Calculated properties

According to RPBE, ZrO2 (space group P21/c) (baddeleyite structure, axes a < b < c, β = 99°, in tension along [100], other stresses relaxed) has a σ$_{true}$ at 6.2% tensile strain of 12.0 GPa. According to rev-vdW-DF2, a single Pd atom adsorbed on monolayer 1T-PtS$_2$ (remark: the same calculation in r2SCAN+rVV10 missed its lab check on metal adatoms) has an energy change on adsorbing an isolated atom on the surface (negative if bound) of -2.448 eV. At the LDA + Kubo-Greenwood on PBEsol geometries level, a random distribution of Nb on the Al sublattice of cubic NiAl (space group Pm$\bar{3}$m, #221) (11.8 defects per 100 total sites or 24% of Al sites, initial moments parallel, no phonons, isotropic average, spin-up and spin-down conductivities summed) (remark: spin mixing could raise it) shows a residual resistivity ρ$_0$ of 114 μΩ cm and a ρ$_{res}$/c (c = defect concentration) of 9.7 μΩ cm per % of sites. According to r2SCAN meta-GGA, a Zn atom (bonded to 4 O; 3.82 Å from the defect) at an O vacancy (charge 0; the missing O was bonded to 4 Zn; nearest metals Zn at 1.7 Å, Zn at 1.8 Å, Zn at 1.9 Å, Zn at 2.1 Å and Zn at 3.2 Å) in amorphous In-Zn oxide (In:Zn = 1:5) (remark: not checked against measurements; a learned potential made the glass; it may ionize in a larger cell; with the core hole its sign may differ) has an initial-state Zn 1s binding energy relative to the average for zinc in the defect-free film of 0.08 eV and a defect-induced initial-state shift in the Zn 1s binding energy of the same atom of 0.00 eV. According to r2SCAN on r2SCAN+rVV10 geometries, a Cl atom (in Cl2P; bonded to P, and to Ti of the surface; one of 2 alike) of reacted PCl3 (split into Cl2P (on Ti) and Cl (on Ti)) on clean (100) surface of TiN (surface coverage 0.86 nm⁻²) (remark: other products may be lower) has a Cl Bader charge (ground state) of -0.57 e, a Bader charge of Cl with the core hole (hole charge included) of -0.02 e, a change in adsorbate Bader electron population from the ground state to the core-hole state (overestimates electron transfer) of 0.69 and a full span of initial-state Cl 2p3/2 XPS shifts within the set of like atoms (highest − lowest) of 0.13 eV. At the optB88-vdW//rev-vdW-DF2 level, the surface reaction CCHCHCC* → CHCHC* + C2* on η2 CuAl(001) (Al/Cu termination, b < c < a setting) (remark: the same calculation in rev-vdW-DF2 missed its lab check) shows an E$_a$ from the adsorbed reactant of 1.76 eV. At the dielectric-dependent r2SCAN hybrid on r2SCAN geometries level, Ni on Al's site at the threading edge (a-type) dislocation in AlN (space group P63mc) (Burgers vector 1/3⟨11-20⟩, line along [0001], glide plane (1-100), core structure: 4 ring, one defect per 10.0 Å of line) (remark: the same calculation in r2SCAN missed its lab check in Si; the clean core has a lower form, which was corrected for; the core shifts or is rebuilt, so it depends on the defects' spacing) shows an E$_b$ to the dislocation (q = -1, E$_b$ > 0 attractive) of 1.38 eV. According to r2SCAN meta-GGA, an additional nickel atom in the amorphous GeS$_2$ matrix (in charge state 0, mean value across supercells) (remark: a learned potential made the glass; charge or spin leaves the guest in some cells) has a Bader net charge q$_B$ of Ni at the top of the migration barrier of 0.51 e, a M$_{tot}$ at the migration TS of 1 μB, a d$_{NN}$(Ni) at the migration transition state of 2.17 Å and an E$_{strain}$(TS) of the amorphous host, migration of 1.27 eV.